Calculated properties

lithium lanthanum aluminum oxide (Li2LaAlO4) [I-42m], (110) in-plane biaxial strain of +0.8% by DFT-PBEsol → energy relative to the unstrained cell 0.740 meV/atom, mean in-plane stress, positive in tension 1.317 GPa